Simulation summary

PBEsol+DMFT predicts that IrFe<sub>2</sub>Zr<sub>3</sub> [P4/mmm, no. 123] has a maximum dynamically screened moment of a d shell in the paramagnetic state of 0.562 Bohr magnetons and a max. instantaneous d moment of 1.764 Bohr magnetons.
PBEsol+DMFT gives the Cr<sub>Ni</sub> defect in infinite-layer NiLaO<sub>2</sub> (on 1 of 8 sublattice sites) a maximum dynamically screened moment of a d shell in the paramagnetic state of 3.618 Bohr magnetons and a max. instantaneous d moment of 3.727 Bohr magnetons.